Simulation summary

the gas-phase reaction Sn(dmamp)2 + HF → SnF(dmamp) + Hdmamp, dmamp: 1-dimethylamino-2-methyl-2-propoxo by transition-state theory on ωB97M-V//PBE0-D3(BJ) (remark: not checked against measurements; the saddle lies below the separated products; the reactants first form a complex; the barrier from the reactants' complex may be much higher) -> common logarithm of the pseudo-unimolecular rate constant in s⁻¹ at 200 °C with the co-reactant at 100 Pa 5.5, common logarithm of the pseudo-unimolecular rate constant in s⁻¹ at 300 °C with the co-reactant at 100 Pa 5.0, common logarithm of the pseudo-unimolecular rate constant in s⁻¹ at 400 °C with the co-reactant at 100 Pa 4.5
gas-phase reaction Zr(MeCp)2Me(OMe) + H2O → Zr(MeCp)Me(OH)(OMe) + MeCpH by transition-state theory on ωB97M(2)//PBE0-D3(BJ) (remark: not checked against measurements; the barrier from the reactants' complex may be much higher) -> common logarithm of the pseudo-unimolecular rate constant in s⁻¹ at 200 °C with the co-reactant at 100 Pa -8.3, common logarithm of the pseudo-unimolecular rate constant in s⁻¹ at 300 °C with the co-reactant at 100 Pa -6.5, common logarithm of the pseudo-unimolecular rate constant in s⁻¹ at 400 °C with the co-reactant at 100 Pa -5.2
gas-phase reaction Sb(NEtMe)3 + NH3 → Sb(NH2)(NEtMe)2 + HNEtMe by transition-state theory on ωB97M-V//PBE0-D3(BJ) (remark: not checked against measurements; the barrier from the reactants' complex may be much higher) -> common logarithm of the pseudo-unimolecular rate constant in s⁻¹ at 200 °C with the co-reactant at 100 Pa -7.2, common logarithm of the pseudo-unimolecular rate constant in s⁻¹ at 300 °C with the co-reactant at 100 Pa -5.6, common logarithm of the pseudo-unimolecular rate constant in s⁻¹ at 400 °C with the co-reactant at 100 Pa -4.4
gas-phase reaction ScCl3 + H2O → ScCl2(OH) + HCl by transition-state theory on r2SCAN-D4//ωB97M-V (remark: not checked against measurements; the saddle lies below the separated products; the reactants first form a complex; a lower saddle may have been missed; the barrier from the reactants' complex may be much higher) -> common logarithm of the pseudo-unimolecular rate constant in s⁻¹ at 200 °C with the co-reactant at 100 Pa 4.5, common logarithm of the pseudo-unimolecular rate constant in s⁻¹ at 300 °C with the co-reactant at 100 Pa 5.0, common logarithm of the pseudo-unimolecular rate constant in s⁻¹ at 400 °C with the co-reactant at 100 Pa 5.4
the gas-phase reaction SiPh(OMe)3 + HF → SiF(OMe)3 + C6H6 by transition-state theory on ωB97M-V//PBE0-D3(BJ) (remark: not checked against measurements; the barrier from the reactants' complex may be much higher) -> common logarithm of the pseudo-unimolecular rate constant in s⁻¹ at 200 °C with the co-reactant at 100 Pa -11.3, common logarithm of the pseudo-unimolecular rate constant in s⁻¹ at 300 °C with the co-reactant at 100 Pa -9.0, common logarithm of the pseudo-unimolecular rate constant in s⁻¹ at 400 °C with the co-reactant at 100 Pa -7.3
gas-phase reaction InEt3 + H2S → InEt2(SH) + C2H6 by transition-state theory on ωB97M(2)//PBE0-D3(BJ) (remark: not checked against measurements; the barrier from the reactants' complex may be much higher) -> common logarithm of the pseudo-unimolecular rate constant in s⁻¹ at 200 °C with the co-reactant at 100 Pa -2.0, common logarithm of the pseudo-unimolecular rate constant in s⁻¹ at 300 °C with the co-reactant at 100 Pa -1.3, common logarithm of the pseudo-unimolecular rate constant in s⁻¹ at 400 °C with the co-reactant at 100 Pa -0.8
gas-phase reaction SiH3(NiPr2) + NH3 → SiH3(NH2) + HNiPr2 by transition-state theory on ωB97M-V//PBE0-D3(BJ) (remark: not checked against measurements; the barrier from the reactants' complex may be much higher) -> common logarithm of the pseudo-unimolecular rate constant in s⁻¹ at 200 °C with the co-reactant at 100 Pa -11.8, common logarithm of the pseudo-unimolecular rate constant in s⁻¹ at 300 °C with the co-reactant at 100 Pa -9.5, common logarithm of the pseudo-unimolecular rate constant in s⁻¹ at 400 °C with the co-reactant at 100 Pa -7.8
gas-phase reaction AlHMe2 + NH3 → AlMe2(NH2) + H2 by transition-state theory on r2SCAN-D4//PBE0-D3(BJ) (remark: not checked against measurements; the barrier from the reactants' complex may be much higher) -> common logarithm of the pseudo-unimolecular rate constant in s⁻¹ at 200 °C with the co-reactant at 100 Pa 4.2, common logarithm of the pseudo-unimolecular rate constant in s⁻¹ at 300 °C with the co-reactant at 100 Pa 3.9, common logarithm of the pseudo-unimolecular rate constant in s⁻¹ at 400 °C with the co-reactant at 100 Pa 3.8
gas-phase reaction As(OEt)3 + HF → AsF(OEt)2 + EtOH by transition-state theory on PBE0-D3(BJ) (remark: not checked against measurements; the barrier from the reactants' complex may be much higher) -> common logarithm of the pseudo-unimolecular rate constant in s⁻¹ at 200 °C with the co-reactant at 100 Pa -2.7, common logarithm of the pseudo-unimolecular rate constant in s⁻¹ at 300 °C with the co-reactant at 100 Pa -1.9, common logarithm of the pseudo-unimolecular rate constant in s⁻¹ at 400 °C with the co-reactant at 100 Pa -1.3
gas-phase reaction GeMe4 + HF → GeMe3F + CH4 by transition-state theory on r2SCAN-D4//PBE0-D3(BJ) (remark: not checked against measurements; the barrier from the reactants' complex may be much higher) -> common logarithm of the pseudo-unimolecular rate constant in s⁻¹ at 200 °C with the co-reactant at 100 Pa -10.4, common logarithm of the pseudo-unimolecular rate constant in s⁻¹ at 300 °C with the co-reactant at 100 Pa -8.0, common logarithm of the pseudo-unimolecular rate constant in s⁻¹ at 400 °C with the co-reactant at 100 Pa -6.3
the gas-phase reaction Ge(OEt)4 + H2S → Ge(OEt)3(SH) + EtOH by transition-state theory on ωB97M-V//PBE0-D3(BJ) (remark: not checked against measurements; the barrier from the reactants' complex may be much higher) -> common logarithm of the pseudo-unimolecular rate constant in s⁻¹ at 200 °C with the co-reactant at 100 Pa -6.6, common logarithm of the pseudo-unimolecular rate constant in s⁻¹ at 300 °C with the co-reactant at 100 Pa -5.1, common logarithm of the pseudo-unimolecular rate constant in s⁻¹ at 400 °C with the co-reactant at 100 Pa -4.0
gas-phase reaction RhI3 + NH3 → RhI2(NH2) + HI by transition-state theory on ωB97M(2)//PBE0-D3(BJ) (remark: not checked against measurements; the saddle lies below the separated products; a ground state's spin is unsure; the barrier from the reactants' complex may be much higher) -> common logarithm of the pseudo-unimolecular rate constant in s⁻¹ at 200 °C with the co-reactant at 100 Pa -4.2, common logarithm of the pseudo-unimolecular rate constant in s⁻¹ at 300 °C with the co-reactant at 100 Pa -2.9, common logarithm of the pseudo-unimolecular rate constant in s⁻¹ at 400 °C with the co-reactant at 100 Pa -2.0
gas-phase reaction Si(OMe)4 + HF → SiF(OMe)3 + MeOH by transition-state theory on ωB97M-V//PBE0-D3(BJ) (remark: not checked against measurements; the barrier from the reactants' complex may be much higher) -> common logarithm of the pseudo-unimolecular rate constant in s⁻¹ at 200 °C with the co-reactant at 100 Pa -3.4, common logarithm of the pseudo-unimolecular rate constant in s⁻¹ at 300 °C with the co-reactant at 100 Pa -2.3, common logarithm of the pseudo-unimolecular rate constant in s⁻¹ at 400 °C with the co-reactant at 100 Pa -1.6
gas-phase reaction P(NMe2)3 + HF → PF(NMe2)2 + HNMe2 by transition-state theory on PBE0-D3(BJ) (remark: not checked against measurements; the barrier from the reactants' complex may be much higher) -> common logarithm of the pseudo-unimolecular rate constant in s⁻¹ at 200 °C with the co-reactant at 100 Pa -4.6, common logarithm of the pseudo-unimolecular rate constant in s⁻¹ at 300 °C with the co-reactant at 100 Pa -3.4, common logarithm of the pseudo-unimolecular rate constant in s⁻¹ at 400 °C with the co-reactant at 100 Pa -2.5
gas-phase reaction Zn(OtBu)2 + HF → ZnF(OtBu) + tBuOH by transition-state theory on PBE0-D3(BJ) (remark: not checked against measurements; the saddle lies below the separated products; the reactants first form a complex; the barrier from the reactants' complex may be much higher; at the collision or kT/h limit) -> common logarithm of the pseudo-unimolecular rate constant in s⁻¹ at 300 °C with the co-reactant at 100 Pa 6.9
gas-phase reaction Al(NEt2)3 + NH3 → Al(NH2)(NEt2)2 + HNEt2 by transition-state theory on ωB97M-V//PBE0-D3(BJ) (remark: not checked against measurements; the saddle lies below the separated products; the reactants first form a complex; the barrier from the reactants' complex may be much higher) -> common logarithm of the pseudo-unimolecular rate constant in s⁻¹ at 200 °C with the co-reactant at 100 Pa 4.4, common logarithm of the pseudo-unimolecular rate constant in s⁻¹ at 300 °C with the co-reactant at 100 Pa 3.9, common logarithm of the pseudo-unimolecular rate constant in s⁻¹ at 400 °C with the co-reactant at 100 Pa 3.6
the gas-phase reaction AsCl3 + HF → AsFCl2 + HCl by transition-state theory on ωB97M-V//PBE0-D3(BJ) (remark: not checked against measurements; the barrier from the reactants' complex may be much higher) -> common logarithm of the pseudo-unimolecular rate constant in s⁻¹ at 200 °C with the co-reactant at 100 Pa -8.0, common logarithm of the pseudo-unimolecular rate constant in s⁻¹ at 300 °C with the co-reactant at 100 Pa -6.0, common logarithm of the pseudo-unimolecular rate constant in s⁻¹ at 400 °C with the co-reactant at 100 Pa -4.6
the gas-phase reaction Rh(allyl)(CO)2 + NH3 → Rh(NH2)(CO)2 + propene by transition-state theory on ωB97M-V//PBE0-D3(BJ) (remark: not checked against measurements; the saddle lies below the separated products; the barrier from the reactants' complex may be much higher) -> common logarithm of the pseudo-unimolecular rate constant in s⁻¹ at 200 °C with the co-reactant at 100 Pa -7.4, common logarithm of the pseudo-unimolecular rate constant in s⁻¹ at 300 °C with the co-reactant at 100 Pa -5.7, common logarithm of the pseudo-unimolecular rate constant in s⁻¹ at 400 °C with the co-reactant at 100 Pa -4.4
gas-phase reaction Zn(acac)2 + HF → ZnF(acac) + Hacac, acac: acetylacetonato by transition-state theory on r2SCAN-D4//PBE0-D3(BJ) (remark: not checked against measurements; the saddle lies below the separated products; the barrier from the reactants' complex may be much higher) -> common logarithm of the pseudo-unimolecular rate constant in s⁻¹ at 200 °C with the co-reactant at 100 Pa 3.5, common logarithm of the pseudo-unimolecular rate constant in s⁻¹ at 300 °C with the co-reactant at 100 Pa 3.4, common logarithm of the pseudo-unimolecular rate constant in s⁻¹ at 400 °C with the co-reactant at 100 Pa 3.4
gas-phase reaction Co(MeCp)(chd) + H2 → CoH(chd) + MeCpH, chd: 1,3-cyclohexadiene by transition-state theory on PBE0-D3(BJ) (remark: not checked against measurements; the products need a change of spin; oxidative addition wasn't searched) -> common logarithm of the pseudo-unimolecular rate constant in s⁻¹ at 200 °C with the co-reactant at 100 Pa -17.6, common logarithm of the pseudo-unimolecular rate constant in s⁻¹ at 300 °C with the co-reactant at 100 Pa -13.9, common logarithm of the pseudo-unimolecular rate constant in s⁻¹ at 400 °C with the co-reactant at 100 Pa -11.2
the gas-phase reaction Si(nPr)(OMe)3 + H2O → Si(nPr)(OH)(OMe)2 + MeOH by transition-state theory on ωB97M(2)//PBE0-D3(BJ) (remark: not checked against measurements; the barrier from the reactants' complex may be much higher) -> common logarithm of the pseudo-unimolecular rate constant in s⁻¹ at 200 °C with the co-reactant at 100 Pa -10.2, common logarithm of the pseudo-unimolecular rate constant in s⁻¹ at 300 °C with the co-reactant at 100 Pa -8.1, common logarithm of the pseudo-unimolecular rate constant in s⁻¹ at 400 °C with the co-reactant at 100 Pa -6.7
gas-phase reaction TeEt2 + HF → TeEtF + C2H6 by transition-state theory on ωB97M(2)//PBE0-D3(BJ) (remark: not checked against measurements; the barrier from the reactants' complex may be much higher) -> common logarithm of the pseudo-unimolecular rate constant in s⁻¹ at 200 °C with the co-reactant at 100 Pa -21.2, common logarithm of the pseudo-unimolecular rate constant in s⁻¹ at 300 °C with the co-reactant at 100 Pa -16.9, common logarithm of the pseudo-unimolecular rate constant in s⁻¹ at 400 °C with the co-reactant at 100 Pa -13.9
gas-phase reaction TiCp2Me2 + NH3 → TiCpMe2(NH2) + CpH by transition-state theory on r2SCAN-D4//PBE0-D3(BJ) (remark: not checked against measurements; the barrier from the reactants' complex may be much higher) -> common logarithm of the pseudo-unimolecular rate constant in s⁻¹ at 200 °C with the co-reactant at 100 Pa -10.1, common logarithm of the pseudo-unimolecular rate constant in s⁻¹ at 300 °C with the co-reactant at 100 Pa -7.8, common logarithm of the pseudo-unimolecular rate constant in s⁻¹ at 400 °C with the co-reactant at 100 Pa -6.2
gas-phase reaction Ti(OiPr)4 + H2S → Ti(OiPr)3(SH) + iPrOH by transition-state theory on ωB97M-V//PBE0-D3(BJ) (remark: not checked against measurements; the saddle lies below the separated products; the barrier from the reactants' complex may be much higher) -> common logarithm of the pseudo-unimolecular rate constant in s⁻¹ at 200 °C with the co-reactant at 100 Pa -2.2, common logarithm of the pseudo-unimolecular rate constant in s⁻¹ at 300 °C with the co-reactant at 100 Pa -1.5, common logarithm of the pseudo-unimolecular rate constant in s⁻¹ at 400 °C with the co-reactant at 100 Pa -1.0
the gas-phase reaction InMe2(OiPr) + NH3 → InMe(NH2)(OiPr) + CH4 by transition-state theory on ωB97M(2)//PBE0-D3(BJ) (remark: not checked against measurements; the barrier from the reactants' complex may be much higher) -> common logarithm of the pseudo-unimolecular rate constant in s⁻¹ at 200 °C with the co-reactant at 100 Pa -8.3, common logarithm of the pseudo-unimolecular rate constant in s⁻¹ at 300 °C with the co-reactant at 100 Pa -6.5, common logarithm of the pseudo-unimolecular rate constant in s⁻¹ at 400 °C with the co-reactant at 100 Pa -5.2
gas-phase reaction Ta(NtBu)(NEtMe)3 + H2 → Ta(NtBu)H(NEtMe)2 + HNEtMe by transition-state theory on r2SCAN-D4//PBE0-D3(BJ) (remark: not checked against measurements) -> common logarithm of the pseudo-unimolecular rate constant in s⁻¹ at 200 °C with the co-reactant at 100 Pa -6.9, common logarithm of the pseudo-unimolecular rate constant in s⁻¹ at 300 °C with the co-reactant at 100 Pa -5.1, common logarithm of the pseudo-unimolecular rate constant in s⁻¹ at 400 °C with the co-reactant at 100 Pa -3.8
gas-phase reaction SiMe3(OEt) + NH3 → SiMe3(NH2) + EtOH by transition-state theory on CCSD(T)//PBE0-D3(BJ) (remark: not checked against measurements; the barrier from the reactants' complex may be much higher) -> common logarithm of the pseudo-unimolecular rate constant in s⁻¹ at 200 °C with the co-reactant at 100 Pa -14.7, common logarithm of the pseudo-unimolecular rate constant in s⁻¹ at 300 °C with the co-reactant at 100 Pa -11.7, common logarithm of the pseudo-unimolecular rate constant in s⁻¹ at 400 °C with the co-reactant at 100 Pa -9.7
gas-phase reaction SeI2 + NH3 → SeI(NH2) + HI by transition-state theory on PBE0-D3(BJ) (remark: not checked against measurements; the saddle lies below the separated products; the barrier from the reactants' complex may be much higher) -> common logarithm of the pseudo-unimolecular rate constant in s⁻¹ at 200 °C with the co-reactant at 100 Pa -4.2, common logarithm of the pseudo-unimolecular rate constant in s⁻¹ at 300 °C with the co-reactant at 100 Pa -3.0, common logarithm of the pseudo-unimolecular rate constant in s⁻¹ at 400 °C with the co-reactant at 100 Pa -2.2
gas-phase reaction OsCp2 + H2O → OsCp(OH) + CpH by transition-state theory on PBE0-D3(BJ) (remark: not checked against measurements; the saddle lies below the separated products; the barrier from the reactants' complex may be much higher) -> common logarithm of the pseudo-unimolecular rate constant in s⁻¹ at 200 °C with the co-reactant at 100 Pa -19.7, common logarithm of the pseudo-unimolecular rate constant in s⁻¹ at 300 °C with the co-reactant at 100 Pa -15.7, common logarithm of the pseudo-unimolecular rate constant in s⁻¹ at 400 °C with the co-reactant at 100 Pa -12.8
gas-phase reaction BCl3 + HF → BFCl2 + HCl by transition-state theory on CCSD(T)//PBE0-D3(BJ) (remark: not checked against measurements; the barrier from the reactants' complex may be much higher) -> common logarithm of the pseudo-unimolecular rate constant in s⁻¹ at 200 °C with the co-reactant at 100 Pa -4.7, common logarithm of the pseudo-unimolecular rate constant in s⁻¹ at 300 °C with the co-reactant at 100 Pa -3.3, common logarithm of the pseudo-unimolecular rate constant in s⁻¹ at 400 °C with the co-reactant at 100 Pa -2.3
gas-phase reaction Ta(NtBu)(NMe2)3 + H2O → Ta(NtBu)(NMe2)2(OH) + HNMe2 by transition-state theory on ωB97M-V//PBE0-D3(BJ) (remark: not checked against measurements; the reactants first form a complex; the barrier from the reactants' complex may be much higher) -> common logarithm of the pseudo-unimolecular rate constant in s⁻¹ at 200 °C with the co-reactant at 100 Pa 2.8, common logarithm of the pseudo-unimolecular rate constant in s⁻¹ at 300 °C with the co-reactant at 100 Pa 2.7, common logarithm of the pseudo-unimolecular rate constant in s⁻¹ at 400 °C with the co-reactant at 100 Pa 2.7
gas-phase reaction Zn(NEt2)2 + NH3 → Zn(NH2)(NEt2) + HNEt2 by transition-state theory on r2SCAN-D4//PBE0-D3(BJ) (remark: not checked against measurements; the saddle lies below the separated products; the barrier from the reactants' complex may be much higher) -> common logarithm of the pseudo-unimolecular rate constant in s⁻¹ at 200 °C with the co-reactant at 100 Pa 1.9, common logarithm of the pseudo-unimolecular rate constant in s⁻¹ at 300 °C with the co-reactant at 100 Pa 2.0, common logarithm of the pseudo-unimolecular rate constant in s⁻¹ at 400 °C with the co-reactant at 100 Pa 2.1